Computed values

Q: What does DFT (r2SCAN) give for AgScS2 in R-3m?
A: The CBM effective mass is 1.50 m_0.